First-principles data

Mg2La3Cd [Amm2]
functional: r²SCAN
remark: doubtful: the cell and its end members may not have kept one structure
mixing enthalpy with respect to I4/mmm MgLa₂ and I4/mmm MgCd₂: -65.73 meV per atom

Mg₂LaCd₃ [Amm2]
functional: TM
remark: doubtful: the cell and its end members may not have kept one structure
mixing enthalpy with respect to I4/mmm MgLa₂ and I4/mmm MgCd₂: -86.00 meV per atom